{"compound": "N on O's site with added H near the interface of amorphous Al2O3 on amorphous InGaZnO4", "system": "2.7 Å into the amorphous Al2O3 from interface 1", "method": "r2SCAN", "remark": "one site in one model; includes a wider rearrangement of the stack; not checked against measurements", "energy to release H to an interstitial site 5.2 Å into amorphous Al2O3, Fermi level at the CBM of amorphous InGaZnO4 [eV]": 0.53}